Computed values

We ran r2SCAN+rVV10 on a single Mo adatom on Cl-terminated Si(111) (one Cl per surface Si atom) (remark: this method missed its lab check on barriers; the search for paths was incomplete; a lower route may have been missed; a saddle lies slightly off the traced path; it has partly or wholly broken a bond of the surface; assumes that the spin changes freely along the path) and found that its lowest-barrier direction's hop activation energy is 0.786 eV.
When Al randomly substituted for Ir in Ir (Fm-3m, #225) (c = 5.8/100 per lattice site) is calculated with PBEsol, the ρ is 21.6 g/cm^3 and the volume change relative to the perfect crystal with the same number of lattice sites (uncertainty at least 0.5 percentage points) is -0.2 %.
When the reaction [CHO2]* + Ru(EtCp)2 → EtCp* + [CHO2]Ru(EtCp) (Ru(EtCp)2 = bis(ethylcyclopentadienyl)ruthenium) at a full inhibitor layer of HCOOH (bound by HCOOH + OH* → CHO2* + H2O; 4.1 per nm²), less one molecule per cell, on amorphous SiO2 with 4.1 OH/nm² (1.45 nm² supercell, gas pressure 10 Pa) is calculated with transition-state theory on HSE06-D3(BJ)//r2SCAN+rVV10 (remark: not checked against measurements; from a constrained structure, not a true saddle; one patch of a glass that a learned potential made; the constraint may raise the top; the slab has a lower form; with estimated vibrations), the log10[k(250 °C)/s⁻¹] for the adsorbed precursor state reacting is -25.5.
When the aqueous-phase hydrolysis of the Si-Ge linkage by water in the SiH2(OH)-Ge(SiH3)3 cluster representing SiGe (associative mechanism, in pure water, 3 extra water molecules treated explicitly) is calculated with LC-ωPBE-D3(BJ)/SMD//B3LYP-D4 (remark: this method missed its lab check; ωB97M-V's barriers for Ge and SiGe are far above those from measured etch rates), the Gibbs free energy barrier at 25 °C (largest rise from the reactants or any preceding minimum) is 74.2 kJ mol⁻¹ and the log₁₀(k_TST/s⁻¹) per bond (pure H₂O, 25 °C) is -0.2.
When the elementary reaction Al(CH3CH(CH2)CH3)3(ad) → Al(CH3CH(CH2)CH3)2(ad) + CH3CH(CH2)CH3(ad) on IrAl(110) (Al/Ir-terminated) is calculated with harmonic transition-state theory on optB88-vdW//rev-vdW-DF2 (remark: the same calculation in rev-vdW-DF2 missed its lab check on barriers; no saddle, as the path falls straight to the products), the log10 kf(200 °C) in s⁻¹ is 12.8, the log10 kf(300 °C) in s⁻¹ is 12.8, the log10 kf(400 °C) in s⁻¹ is 12.8, the log₁₀(k_−1/s⁻¹), reverse step, per site with θ = 1 for each reacting adsorbate, T = 300 °C is 4.3 and the log10 of the reactive uptake coefficient per gas-surface collision at T = 300 °C is 0.0.
When a surface Ga atom (bonded to 3 As, and to Cl of the adsorbate; 0.3 Å below the adsorbate-free surface's top heavy atom) beside the adsorbed product of the step MoO2Cl2 → MoO2Cl* + Cl* on bare GaAs(110) (coverage 0.74 per nm²) is calculated with r2SCAN+rVV10 (remark: the product may have lower forms), the minimum Ga–As bond length is 2.41 Å, the maximum Ga–As bond length is 2.63 Å and the d(Ga–Cl_ads) is 2.18 Å.
When an O atom (neighbours Ga at 1.95 Å (which has 5 O), Zn at 2.00 Å (5 O), In at 2.15 Å (5 O), In at 2.37 Å (6 O)) in a-InGaZnO4 cooled at a rate of 3 × 10¹² K/s (defect-free, melt-quenched sample 1) is calculated with HSE06 ΔSCF on r2SCAN geometries (remark: not checked against measurements; a learned potential made the glass), the O 1s chemical shift in binding energy, referenced to the average of all O sites in the defect-free film is -0.27 eV.
When gaseous SiCl(OH) (name: chloro(hydroxo)silicon) is calculated with r2SCAN-D4//ωB97X-D3(BJ) (remark: not checked against measurements), the IP_vert is 9.83 eV, the adiabatic ionization energy is 9.13 eV, the vertical electron affinity is 0.32 eV, the adiabatic electron affinity (AEA) is 0.59 eV and the anion VDE is 0.83 eV.
When an N vacancy with added F near the interface of SiO2 on the polar faces of GaN (Ga-face GaN(0001)/SiO2, interface no. 1, 1.3 Å on the GaN side) is calculated with r²SCAN (remark: one site in one model; the defect moves or rebonds away from this site; its depth differs with its charge; not checked against measurements), the Eb(F) at constant q = +1 (vs. free F atom, Eb > 0 means bound) is 4.10 eV.
When gaseous AlCl(NH3) (name: amminechloroaluminium) is calculated with ωB97M-V//ωB97X-D3(BJ) (remark: not checked against measurements; the ion is at best metastable), the anion VDE (anion is a weakly bound complex of fragments) is 0.26 eV.
When the splitting of surface-bound Mo(NH)(OH) into surface-bound Mo(OH)N and one hydrogen adatom on the (001) face of beta-Mo2N terminated by molybdenum and nitrogen is calculated with RPBE//rev-vdW-DF2, the activation energy from the adsorbed reactant is 1.23 eV.
We ran LC-ωPBE-D3(BJ)/SMD//B3LYP-D4 on the aqueous cleavage of the Si-N bond of Si(SiH3)(NH2)2-NHSiH3 (a cluster model of silicon-rich nitride) by water (helped by H3PO4) (3 additional explicit water molecules, 1 M etchant, associative mechanism) (remark: this method missed its lab check) and found that its Gibbs energy of the third reaction intermediate (adduct) minus the summed Gibbs energies of the individual reactants at 25 °C is -29.4 kJ mol⁻¹, its ΔG of adduct intermediate IM4 with respect to the separate reactants at 25 °C is -35.5 kJ mol⁻¹, its Gibbs free energy of the fifth transition state (Si–N bond cleavage) relative to the separated reactants at 25 °C is -32.4 kJ mol⁻¹ and its Gibbs energy ΔG of the post-reactive complex relative to the reactants at infinite separation (25 °C) is -84.9 kJ mol⁻¹.
We ran r2SCAN-D4//ωB97X-D3(BJ) on the gas-phase dissociative ionization e⁻ + InCl3(py) → InCl2(py) + Cl⁺ + 2 e⁻ (py: pyridine) (remark: not checked against measurements) and found that its 0 K thermochemical limit for the reaction is 16.98 eV.
We ran LDA on polar orthorhombic (Pca21) ZrO2 with Ba on 6.25% of the cation sites and compensating vacancies on 3.12% of the O sites ((001) film at -2% biaxial strain, one quasi-random Zr30Ba2O62 cell) (remark: not checked against measurements) and found that its unit-cell edge length a is 5.149 Å, its unit-cell parameter b is 4.911 Å and its c-axis lattice parameter is 5.161 Å.
We ran ωB97M-V/SMD//B3LYP-D4 on the oxidation of the Si–Si bond in the silicon cluster model Si(OH)3-SiH3 by ClO⁻ in aqueous solution (3 extra explicit waters, c(etchant) = 1 mol/L, oxidation in one step) (remark: this method missed its lab check; the change with temperature is unreliable) and found that its Gibbs free energy barrier at 80 °C (largest rise from the reactants or any preceding minimum) is 45.6 kJ mol⁻¹ and its log10 of the pseudo-first-order Eyring rate constant per bond in s⁻¹ at 80 °C and 1 mol/L etchant is 6.1.
When solid Sn(C7H15N2O)2 (C7H15N2O has SMILES CN(C)C([O-])=NC(C)(C)C) (molecular solid crystallizing in P-1, primitive cell containing 2 formula units) is calculated with rev-vdW-DF2 (remark: this method missed its lab check on differences between like compounds; probably too high, as the crystal has no thermal expansion or disorder), the entropy change from crystal to vapour at 298 K and a pressure of 1 bar is 246 J/(mol K).
When the reaction Hf(GeH3)Cl3⁺(g) → HfCl3⁺(g) + GeH3(g) is calculated with ωB97M-V//ωB97X-D3(BJ) (remark: not checked against measurements), the fragmentation energy at 0 K is 1.42 eV.
When Mo-on-Mo(110) thermal ALD (precursor: (C5H5)Mo(CO)2NO, first reactant gas: O2, second reactant gas: CH3OH) (doses: 10 Pa for 2 s then 100 Pa for 10 s then 100 Pa for 10 s, with 5 s purges) is calculated with a mean-field microkinetic model on RPBE//rev-vdW-DF2 (worse than guessing on published processes) (remark: this model missed its lab check; the model has no sink for the precursor's carbon, so any that stays limits growth; saturation is unsure, as dense layers rebuild the surface; near this end, the cycles swing, perhaps falsely, and their mean is taken), the lower limit of the ALD temperature window (scanned from 50 to 400 °C) is 325 °C.
We ran PBEsol on HSE06 geometries on Zn on In's site next to a vacancy of In in bixbyite In2O3 (Ia-3) (charge -1, spin 1/2, on the In site with 6 O at a mean 2.18 Å and the In site with 6 O at a mean 2.19 Å, about C1 symmetry, nucleus: O with 1 Zn at 2.13 Å and 3 In at 2.17 to 2.20 Å, 2.88 Å from the atom with the most spin) and found that its isotropic hyperfine interaction with the oxygen-17 nucleus is -4.08 MHz, its oxygen-17 anisotropic hyperfine constant b, defined by A∥ = a + 2b is -3.28 MHz and its ∫(ρ↑ − ρ↓) dV over the atom's Voronoi cell is 0.019 electrons.
We ran HSE06 on a vacancy of N next to interstitial H in β-Si3N4 (P63/m) (charge +1, spin 1/2, on the N site with 3 Si at a mean 1.73 Å, about Cs symmetry, nucleus: Si with 1 H at 1.54 Å and 3 N at 1.70 to 1.71 Å, 3.38 Å from the atom with the most spin) (remark: this charge is never the stable one; the isotropic part lacks core polarization) and found that its smallest-magnitude principal value of the ²⁹Si hyperfine tensor is -227 MHz, its ²⁹Si principal hyperfine coupling constant (intermediate in magnitude) is -228 MHz and its ²⁹Si principal hyperfine coupling constant of largest magnitude is -298 MHz.
When the step in which adsorbed CH3CCH3 and adsorbed O react to give adsorbed CH3CCH2 and adsorbed OH on W(110) is calculated with harmonic transition-state theory on r2SCAN+rVV10//rev-vdW-DF2 (remark: the same calculation in rev-vdW-DF2 missed its lab check on barriers), the log10 of the forward rate coefficient in s⁻¹ per surface site at 200 °C, for unit coverages of the reactants is 0.2, the log10 of the forward rate coefficient in s⁻¹ per surface site at 300 °C, for unit coverages of the reactants is 2.5, the log10 of the forward rate coefficient in s⁻¹ per surface site at 400 °C, for unit coverages of the reactants is 4.0 and the log₁₀(k_−1/s⁻¹), reverse step, per site with θ = 1 for each reacting adsorbate, T = 300 °C is 3.5.
We ran LC-ωPBE-D3(BJ)/SMD//B3LYP-D4 on the aqueous Ga(OH)2(H2O)-AsH2 + OH⁻ reaction (Ga–As cleavage, GaAs cluster model) (6 extra explicit H2O, [etchant] = 1 M, hydrolysis pathway) (remark: this method missed its lab check; no saddle was found, so a constrained structure stands in for it; includes the metal's uptake of water; the metal may hold too few waters) and found that its Gibbs energy of the first transition state relative to the separated reactants (Ga-As breaks, 25 °C) is 21.4 kJ/mol.
We ran ωB97X-D3(BJ) on gaseous CoI (name: cobalt monoiodide) and found that its zero point energy (ZPE) is 0.017 eV and its harmonic frequency is 267 cm-1.
We ran ωB97M-V//ωB97X-D3(BJ) on removal of one neutral oxygen atom from WO2S⁺ in vacuum to leave WOS⁺ (remark: not checked against measurements) and found that its fragmentation energy at 0 K is 5.04 eV.
We ran B2GP-PLYP-D3(BJ)//ωB97X-D3(BJ) on gaseous YCl2(OMe) (name: dichloro(methoxo)yttrium) (remark: not checked against measurements) and found that its IP_vert is 10.68 eV, its adiabatic ionization energy is 9.87 eV, its vertical electron affinity is 0.93 eV, its adiabatic electron affinity (AEA) is 1.08 eV and its anion VDE is 1.27 eV.
When Si_i in Rh2Si (Pnma, #62) is calculated with PBEsol (remark: not checked against measurements), the effective E_f of the defect in stoichiometric material at 300 °C is 4.03 eV.
When Mg_B in BN (F-43m, #216) (q = -1) is calculated with HSE06, the Mg self-force constant (same in all directions) is 30.9 eV/Å².
When a Ga atom (with a share of the trapped electrons; neighbours O at 1.90, 1.98, 2.03 and 2.18 Å; nearest metal Ga at 2.53 Å; 1.55 Å from the defect) at an O vacancy holding one H (charge -1; as H on metal; the missing O was bonded to 3 Ga; nearest metals Ga at 1.4 Å, Ga at 1.6 Å, Ga at 2.2 Å, Ga at 3.4 Å and Zn at 3.4 Å) in non-crystalline Ga-Zn oxide of metal composition Ga:Zn = 2:1 is calculated with r2SCAN ΔSCF (remark: not checked against measurements; a learned potential made the glass; metals trap two of the electrons, and in HSE06 such forms are almost never as stable as charge +1; without the cell's charged background, about 0.2 eV higher per unit of positive charge), the Ga 2p chemical shift in binding energy, referenced to the average of all Ga sites in the defect-free film is -0.43 eV.
We ran r2SCAN+rVV10 on a freestanding anatase (I41/amd) TiO2 (112) slab with 6 cation layers (29 Å² surface cell, 1 HF added to each of the top and bottom faces) (remark: not checked against measurements; sensitive to the arrangement of H; the k-mesh can miss a band edge) and found that its energy from the valence band maximum to the vacuum level (average of both surfaces) is 8.26 eV, its electron affinity E_vac − EC (avg. of both sides) is 5.51 eV and its calculated energy band gap (counting any surface states) is 2.74 eV.
We ran PBEsol on the (20-21)[1-210] symmetric tilt grain boundary in hcp Hf (remark: the same calculation in r2SCAN missed its lab check) and found that its GB energy is 0.542 J m-2.
We ran rev-vdW-DF2//r2SCAN+rVV10 on the reaction 1/2 I2(g) → I(surface) on I adsorbed on clean RuAl(110), coverage 4.0 nm⁻² (1.00 nm^2 surface supercell) (remark: r2SCAN+rVV10 missed its lab check; r2SCAN+rVV10's magnetism here may be an artefact) and found that its mean energy of reaction for building up this coverage from zero is -2.16 eV and its average reaction energy from 1.0 per nm² to this coverage is -2.16 eV.
We ran ωB97M-V//ωB97X-D3(BJ) on the gas-phase dissociation C6F12O → i-C3F7 + CF3CF2CO (parent molecule: perfluoro(2-methyl-3-pentanone)) (remark: not checked against measurements) and found that its bond dissociation energy (BDE) at 0 K is 3.26 eV.